## orthorhombic Fe4As2O9 in Pbam, temperature: 300
Boltzmann equation in PET-OMat, on a structure that the potential relaxed and DFT didn't results
free path beyond which half of the heat is carried at 300 K by the Boltzmann equation in a learned potential: 28.4 nm
lattice thermal conductivity along a at 300 K by the Boltzmann equation in a learned potential: 3.93 W/(m K)

## BaSnIr2O6 in R-3
HSE06 results
net magnetic moment: 0.0 μB per atom

## trigonal Y3Cu2AuTe6 in P31m
r2SCAN results
bulk modulus: 54 GPa

## cubic YRhTe in F-43m, temperature: 300
Boltzmann equation in r2SCAN+rVV10 results
mean lattice thermal conductivity at 300 K by the Boltzmann equation in r2SCAN: 7.91 W/(m K)
lattice thermal conductivity in its worst direction at 300 K by the Boltzmann equation in r2SCAN: 7.91 W/(m K)
ratio of the best direction's lattice thermal conductivity to the worst's at 300 K by the Boltzmann equation in r2SCAN: 1.00
mean width of the phonons, as a share of their frequency, at 300 K by the Boltzmann equation in r2SCAN: 0.68 %
share of the lattice thermal conductivity that is tunnelling between modes at 300 K by the Boltzmann equation in r2SCAN: 0.70 %

## PbHf(BO3)2 in R-3, temperature: 300
r2SCAN results
lattice thermal conductivity in r2SCAN at 300 K in the best direction: 2.84 W/(m K)
mean lattice thermal conductivity with one isotope of each element at 300 K by the Boltzmann equation in r2SCAN: 2.58 W/(m K)
share of the heat-carrying phonons' scattering that is by four-phonon collisions at 300 K by the Boltzmann equation in r2SCAN: 16.6 %
free path beyond which half of the heat is carried at 300 K by the Boltzmann equation in r2SCAN: 5.7 nm
lattice thermal conductivity along a at 300 K by the Boltzmann equation in r2SCAN: 2.84 W/(m K)
lattice thermal conductivity along b at 300 K by the Boltzmann equation in r2SCAN: 2.84 W/(m K)

## CuPdPt2O7 in Cmmm
r2SCAN+U results
density: 8.30 g/cm³
energy above competing phases: 84 meV/atom

## triclinic Rb3As4OBr2Cl4F7 in P1
HSE06 results
volume: 29 Å³ per atom

## hexagonal LaAlTeO6 in P6_322
a learned potential, Reuss's bound at 300 K, on a structure that the potential relaxed and DFT didn't results
Reuss bulk modulus at 300 K by a learned potential: 149.3 GPa